First-principles data

formula	symmetry	case	method	theoretical E_gap [eV]	measured
rutile hafnium oxide	-	-	r2SCAN	4.53	HfO2 (phase not stated): band gap 5.8 eV (approximate)
LaAg₃Al(100) slab	I4mm, #107	4.3 Å film	r2SCAN+SOC	0.00	-
Y6GaAs2	-	(10-10) film, about 14 Å thick (on the ordered crystal's own axes), with Sc for the outermost Y	r2SCAN	0.00	-
Ti₃Mo₂Al(110) slab	P4/mmm, #123	9.1 Å film	HSE06	0.00	-
HoH₂O₂Cl	P2₁/m, #11	-	HSE06	6.04	-
Mg2TeSO8	P-4m2	-	HSE06	5.09	-
CaZnPtGe₂(100) slab	I4̄m2, #119	6.2 Å film	BEEF-vdW	0.00	-
BaPtTeO6	P312	-	HISS	5.01	-